Simulation summary

r²SCAN run on ordered Ta0.5Nb0.5As0.5P0.5 in Imm2 finished: volume per atom = 16.6 Å³ per atom
GGA-PBE run on Hf3TiCN3 in P4mm finished: elastic stiffness constant C33 = 531.6 GPa, elastic stiffness constant C44 = 147.3 GPa, isotropic Poisson ratio (VRH) = 0.223, polycrystalline longitudinal sound velocity = 6.474 km/s, S-wave velocity of the polycrystalline material = 3.865 km/s, θ_D from the mean sound velocity = 564.7 K
GGA-PBE run on ordered SrSe0.5S0.5 (1 1 0) in P4/mmm, 6.2 Å thick film finished: surface energy = 0.34 J/m²
revPBE run on FeCoP in P-62m finished: net magnetic moment μ = 0.69 μB per atom